DFT results

Within OFR2, Zr2RuOsFe2Sn2 [P-42m] is found to have a density of states within about 0.4 eV of the Fermi level of 0.319 states/eV per atom.
A neutral I-on-Ca antisite in CaCdI4 [C2/m] (36-atom cell) was studied in DFT-LDA, where its net spin moment of the cell equals 3 μB and its largest spin moment on one atom equals 1.177 μB.
Se replacing O (Se(O)) (next to 1 W) in monoclinic magnesium tungsten oxide (1 in every 16 substituted) was studied in r²SCAN, where its substitution energy equals 5.50 eV.
Within r²SCAN, CaIrGaAl [C2/m] is found to have a lattice constant a of 10.60 Å, a lattice constant b of 4.160 Å, a lattice constant c of 7.151 Å, a density of 6.932 g/cm³, a mean distance to the nearest neighbour of 2.620 Å and a β of the conventional cell of 90.67 °.